Calculated properties

SiMe3(NEt2) adsorbed on TiN(111), with a full layer of O in the places of the next N, coverage 1.08 per nm², intact | r2SCAN+rVV10 (remark: an idealized termination; a bond of the surface opens) | shortest bond from adsorbate N to surface Ti: 2.15 Å | largest change in Si-N bond length on adsorption: 0.114 Å | largest change in C-N bond length on adsorption: 0.061 Å | largest change in Si-C bond length on adsorption: -0.015 Å
dissociative ionization of gas-phase SiFBr2I by electron impact to give SiFBr2⁺ + I + 2e⁻ | B2GP-PLYP-D3(BJ)//ωB97X-D3(BJ) (remark: not checked against measurements) | thermochemical threshold energy at 0 K: 10.97 eV
AlN (aluminum nitride) (space group P63mc), ordered substitutional alloy with Si occupying 1/8 of the N sites, wurtzite structure, neutral Al8N7Si cell of symmetry P3m1, in tension along [0001], other stresses relaxed | r2SCAN meta-GGA (remark: not checked against measurements; run without spin, though a magnetic state lies lower at the highest stress; earlier instabilities weren't tested) | ideal tensile strength (first peak of the true stress): 25.5 GPa | engineering tensile strain at the peak stress: 10.4 % | change in the ideal tensile strength from the pure host's: -40.2 %
CH3CH(O)CH2NCH* → CH3CH(O)CH2NC* + H* step on the Ni-terminated δ-Ni2Si(100) slab (axes b < a < c) | optB88-vdW//rev-vdW-DF2 (remark: not checked against measurements) | reaction energy (each species adsorbed separately): 0.34 eV
Mg-doped tetragonal (P42/nmc) Hf0.5Zr0.5O2 with Mg on 3.12% of cation sites and compensating vacancies on 1.56% of O sites, clamped to the polar phase's (111) plane at +2% biaxial strain, in its own lowest orientation, one quasi-random Zr16Hf15MgO63 cell | r2SCAN+rVV10 (remark: this method missed its lab check; the tetragonal cell is distorted, and is tetragonal only on average) | mean static permittivity (at fixed strain): 28.2 | static permittivity normal to the film (at fixed strain, with its fourfold axis at about 55° to the film's normal): 27.0 | lowest principal static permittivity (at fixed strain): 19.9 | middle principal static permittivity (at fixed strain): 30.9 | highest principal static permittivity (at fixed strain): 33.9
Sr-doped polar orthorhombic ZrO2 (Pca2₁) with Sr on 3.12% of cation sites and charge-compensating vacancies on 1.56% of O sites, (001) film at -2% biaxial strain, one quasi-random Zr31SrO63 cell, single domain, axis 1 the long one and 3 along the polarization as counted from fluorite | r2SCAN meta-GGA (remark: not checked against measurements; functionals disagree widely) | piezoelectric constant d33,f of a clamped film (along its normal): -2.02 pm/V
alpha-Al2O3 (space group R-3c), C on O's site next to a vacancy of O, charge +1, spin 1/2, about C1 symmetry | PBEsol on HSE06 geometries | net spin on all the Al atoms: 0.09 electrons | net spin on all the C atoms: 0.71 electrons | net spin on all the O atoms: 0.19 electrons
unimolecular decomposition SiHFBrI⁻ → I⁻ + SiHFBr in vacuum | ωB97M-V//ωB97X-D3(BJ) (remark: not checked against measurements) | dissociation energy at 0 K: 1.19 eV
polar orthorhombic (Pca21) HfO2, (001) film at +1% biaxial strain, uniform polarization reversal with oxygen crossing the cation planes, through Pbcm | r2SCAN+rVV10 | volume per cation site (at the transition state): 32.51 Å³ | calculated band gap (at the transition state): 4.80 eV
Si(CH3)3 on the (111) surface of copper | rev-vdW-DF2 | net Bader charge on the adsorbate: 0.04 e | work function change on adsorption (one adsorbate per 0.9 nm²): -0.54 eV | highest harmonic wavenumber of the adsorbate: 3016 cm-1
CH2CHCHC adsorbed on Ir(111) | optB88-vdW//rev-vdW-DF2 (remark: the same calculation in rev-vdW-DF2 missed its lab check) | formation energy (against CH4(g) and H2(g)): 3.21 eV
amorphous InGaZnO4 with a low mass density of 4.75 g cm⁻³, O atom (neighbours Ga at 1.86 Å (which has 4 O), Ga at 1.95 Å (4 O), In at 2.05 Å (5 O)), defect-free, quenched sample 1, 1 eV broadening, energy scale calibrated to ZnO's measured peak | r2SCAN with a full core hole (remark: such values missed their lab check; a learned potential made the glass) | onset of the O K-edge absorption (where the cross-section reaches 0.25 Mb): 531.96 eV | centroid of the O K-edge absorption (over 528 to 548 eV): 538.53 eV | peak energy of the O K-edge absorption (1st of 2 peaks): 534.6 eV | peak energy of the O K-edge absorption (2nd of 2 peaks): 538.4 eV
ScNi4Sn intermetallic (space group F-43m), r2SCAN structure | LAK | ballistic conductance per area (across the (001) plane): 0.492 ×10¹⁵ S/m² | ballistic conductance per area (across the (110) plane): 0.523 ×10¹⁵ S/m² | ballistic conductance per area (across the (111) plane): 0.535 ×10¹⁵ S/m²
4H-SiC (space group P63mc), point defect B_{i}, net spin 0 μB at charge +1 and 1 μB at charge 0, in a metastable form at charge +1 | r2SCAN meta-GGA (remark: one charge is never the lowest (negative U); such values missed their lab check) | relaxation energy (charge +1, from the geometry of charge 0): 0.52 eV | Huang Rhys factor (charge +1, from the geometry of charge 0): 9.3 | effective phonon energy (charge +1, along the +1/0 configuration coordinate): 51 meV | relaxation energy (charge 0, from the geometry of charge +1): 0.40 eV | Huang Rhys factor (charge 0, from the geometry of charge +1): 7.3 | effective phonon energy (charge 0, along the +1/0 configuration coordinate): 47 meV
Si(100)-(2×1), with one H on each dimer atom, etch step (*Si)2(*SiH)SiF + HF(g) + H2O(g) → (*Si)2SiF2 + *SiH2 + H2O(g) (HF breaking the Si-Si dimer bond, with H2O as the proton's relay), 1.18 nm² cell | transition-state theory on rev-vdW-DF2//r2SCAN+rVV10 (remark: r2SCAN+rVV10 missed its lab check on barriers) | log10 of the rate constant of crossing the barrier in s⁻¹ (from the adsorbed state, 25 °C): -5.3 | log10 of the rate constant of crossing the barrier in s⁻¹ (from the adsorbed state, 250 °C): 1.7 | log10 of the rate constant of crossing the barrier in s⁻¹ (from the adsorbed state, 600 °C): 5.4
reaction Rh(acac)3* → Rh(acac)2* + acac* on Si-terminated MnP-type RhSi(011) (axes b < a < c) precovered with 2.5 N(CH3)2 per nm², 1.58 nm² cell, acac: acetylacetonate | harmonic transition-state theory on optB88-vdW//rev-vdW-DF2 (remark: the same calculation in rev-vdW-DF2 missed its lab check on clean surfaces' barriers; a lower path may have been missed; any barrier to entering the layer is left out; may be too fast, as any rise to the separated fragments isn't counted) | log10 of the reaction probability per collision from the gas (300 °C, if the layer doesn't block it): -6.1